Simulation summary

Task: estimate the rev-vdW-DF2 result for a bilayer of WSSe (Se-W-S from the bottom) on WSSe (S-W-Se from the bottom) in AbA AbA stacking (at -2% biaxial strain, sites lettered from the bottom, anions in capitals) (remark: not checked against measurements; sensitive to the choice of valence shells).
Answer: energy relative to AbA BcB stacking 60.71 meV per unit cell and perpendicular distance between facing atomic planes of neighbouring layers 3.797 Å

Q: What does optB86b-vdW give for a bilayer of MoSSe (S-Mo-Se from the bottom) on MoSSe (Se-Mo-S from the bottom) in AbA AbA stacking (at +4% biaxial strain, sites lettered from the bottom, anions in capitals) (remark: not checked against measurements; sensitive to the choice of valence shells)?
A: The energy relative to AbA BcB stacking is 87.43 meV per unit cell and the perpendicular distance between facing atomic planes of neighbouring layers is 3.611 Å.

Q: What does DFT (LDA) give for a bilayer of H-MoSeTe (Te-Mo-Se from the bottom) on H-MoSeTe (Se-Mo-Te from the bottom) in AbA AbA stacking (registry given bottom first, anions in caps) (remark: not checked against measurements)?
A: The energy relative to AbA BcB stacking is 70.90 meV per unit cell and the perpendicular distance between facing atomic planes of neighbouring layers is 4.211 Å.